| Compound | Space group | Functional | Result |
|---|---|---|---|
| SnIrMg2 | F-43m | r2SCAN, from the optical spectrum | Drude plasma frequency 5.73 eV |
| Hg2MgSe3 | Imm2 | Boltzmann equation in the hybrid HSE06 | ratio of coherences' conductivity κC to total lattice thermal conductivity at 300 K (Boltzmann equation, HSE06) 7.00 %; lattice thermal conductivity anisotropy ratio κ_max/κ_min at 300 K (BTE, HSE06) 1.78; phonon thermal conductivity κph in the direction where it is lowest, from the Boltzmann equation with HSE06 at 300 K 0.89 W m⁻¹ K⁻¹; mean relative phonon linewidth at 300 K (BTE, HSE06) 5.30 %; orientation-averaged phonon thermal conductivity at 300 K calculated with the HSE06 hybrid functional 1.21 W m⁻¹ K⁻¹ |